{"compound": "elemental silicon-I", "system": "Ti_Si", "method": "DD-RSH-CAM", "remark": "this method missed its lab check", "only stable charge [e]": 0.00}
{"compound": "O segregated at the Σ5 (310)[001] symmetric tilt grain boundary in fcc Rh", "system": "areal solute density 1/0.91 nm⁻²", "method": "r2SCAN", "remark": "not checked against measurements", "free-surface segregation energy from an interstitial site in bulk Rh (negative if bound) (solute at its most stable site on either fracture surface) [eV]": -3.45}
{"compound": "amorphous In-Ga-Zn oxide (In:Ga:Zn = 1:1:2)", "system": "Ga atom (bonded to 4 O at 1.84 to 1.89 Å), defect-free, quenched sample 5", "method": "r2SCAN", "remark": "such values missed their lab check; a learned potential made the glass", "quadrupole coupling C_Q of ⁷¹Ga [MHz]": -8.8, "field-gradient asymmetry η": 0.85}
{"compound": "monoclinic zirconium(IV) oxide", "system": "Ga_Zr, q = -1, defect density 1×10²⁰ cm⁻³, without phonon-carrier scattering, orientational average", "method": "r2SCAN + T-matrix and Boltzmann transport", "remark": "this method missed its lab check on dopants that give free carriers; the host's anharmonic force constants fit less well than usual", "lattice thermal conductivity at 300 K (with only the defect's mass change) [W/(m K)]": 10.7}
{"compound": "added Li atom in borophosphosilicate glass, 3 B + 2 P per 14 Si", "system": "q = +1, mean over supercells", "method": "r2SCAN+rVV10 on r2SCAN geometries", "remark": "not checked against measurements; the glass is a bond-switching model", "barrier to migrate 10 Å from its lowest site [eV]": 1.49}
{"compound": "alpha-aluminum(III) oxide", "space_group": "R-3c", "system": "C_O–H_i, in the q = +3 charge state", "method": "r2SCAN", "remark": "such values missed their lab check", "initial-state O 1s binding-energy shift from the perfect crystal (one atom 2.9 Å from the defect's centre) [eV]": 1.14, "initial-state O 1s binding-energy shift from the perfect crystal (one atom 3.0 Å from the defect's centre) [eV]": 1.43, "initial-state O 1s binding-energy shift from the perfect crystal (one atom 3.3 Å from the defect's centre) [eV]": 1.53}
{"compound": "zincite (zinc monoxide)", "system": "v_O, charge 0, atom: Zn with 3 O at 2.00 Å, 1.7 Å from the defect", "method": "r2SCAN ΔSCF", "remark": "such values missed their lab check, which had only other elements", "core-level Zn 2p binding-energy shift (relative to the perfect crystal) [eV]": 0.42, "initial-state part of the Zn 2p shift (relative to the perfect crystal) [eV]": 1.03, "final-state (screening) part of the Zn 2p shift (relative to the perfect crystal) [eV]": -0.61}
{"compound": "amorphous In-Ga-Zn oxide (In:Ga:Zn = 4:1:1)", "system": "In atom (bonded to 6 O; 3.83 Å from the defect) at an O vacancy holding one H (charge +1; as H on metal; the missing O was bonded to 2 In, 1 Ga and 1 Zn; nearest metals In at 2.1 Å, Ga at 2.1 Å, In at 2.2 Å, Zn at 2.4 Å and Zn at 3.4 Å)", "method": "r2SCAN", "remark": "not checked against measurements; a learned potential made the glass; without the cell's charged background, about 0.2 eV higher per unit of positive charge; with the core hole its sign may differ", "initial-state In 1s binding-energy shift (relative to its element's mean in the defect-free film) [eV]": -0.10, "initial-state In 1s binding-energy shift (relative to the same atom without the defect) [eV]": 0.05}
{"compound": "tantalum monophosphide (TaP)", "space_group": "I4_1md", "system": "unsupported (100) film with a thickness of 0.5 nm, made, thickness of 3 atomic planes", "method": "r2SCAN", "remark": "not checked against measurements; magnetic here, unlike the bulk, perhaps spuriously", "excess energy over the bulk crystal (0 K) [eV/atom]": 1.152, "excess energy per nominal surface area (0 K) [J/m²]": 2.92}
{"compound": "an extra Mo atom in amorphous SiO2 with one OH group to six Si", "system": "charge +1, Fermi level at mid-gap, mean over cells' lowest sites", "method": "HSE06 on r2SCAN geometries", "remark": "not checked against measurements; the glass is a bond-switching model; the glass settled further in some cells", "solution energy (against a free Mo atom) [eV]": -2.83}
{"compound": "adsorbate-free Ru (0001) facet", "system": "F atom (bonded to C, and to Ru of the surface; F-C 1.48 Å, F-surface Ru 2.24 Å) of intact adsorbed hexafluorobutadiene, adsorbate coverage of 0.99 per nm²", "method": "RPBE ΔSCF on r2SCAN+rVV10 geometries", "remark": "its lab check passed, but had no case like this", "core-level F 1s binding energy (from the Fermi level, calibrated to one measured line) [eV]": 685.14}
{"compound": "gas-phase dissociative ionization e⁻ + SiCpH → SiCp⁺ + H + 2 e⁻", "method": "PBE0-D3(BJ)//ωB97X-D3(BJ)", "remark": "not checked against measurements", "thermochemical threshold energy at 0 K [eV]": 7.96}
{"compound": "w-indium mononitride", "system": "W_i", "method": "r2SCAN with HSE06 band edges", "remark": "a lower state may be missing; a further charge may be stable; the guest may have taken a host atom's site; this method missed its lab check", "highest stable charge [e]": 6}
{"compound": "transition state of the gas-phase reaction Ru(dmbd)(CO)2 + SiH3NHSiH3 → RuH(N(SiH3)2)(dmbd)(CO)2", "system": "singlet path; second reactant: a molecular model of an imide bridge; surface modeled: silicon nitride; dmbd: 2,3-dimethylbutadiene", "method": "ωB97X-D3(BJ)", "H-N distance (breaking bond) [Å]": 1.57, "H-N Mayer bond order (breaking bond)": 0.20, "Ru-H distance (forming bond) [Å]": 1.60, "Ru-H Mayer bond order (forming bond)": 0.64, "Ru-N distance (forming bond) [Å]": 2.18, "Ru-N Mayer bond order (forming bond)": 0.47}
{"compound": "D022 Al3V", "space_group": "I4/mmm", "system": "(100) top surface, current along [010], single crystal with fully diffuse surfaces, D022 structure", "method": "r2SCAN + a Boltzmann size-effect model", "remark": "not checked against measurements; its bulk resistivity comes from a calculation that missed its lab check", "thin-film resistivity at 295 K (5 nm thick) [μΩ cm]": 165, "thin-film resistivity at 295 K (10 nm thick) [μΩ cm]": 110, "thin-film resistivity at 295 K (20 nm thick) [μΩ cm]": 77.2}
{"compound": "O interstitial in amorphous In-Zn-O (In:Zn = 5:1)", "system": "site with a peroxide configuration at q = 0, O–Zn and O–In bonds of 1.95 and 2.36 Å on one O and 2.12 and 2.15 Å on the other, respectively", "method": "r2SCAN", "remark": "a learned potential made the glass; not checked against measurements, and a related check on crystals missed; a single hole may be bound too weakly; one site in one model", "effective correlation energy U [eV]": -0.47}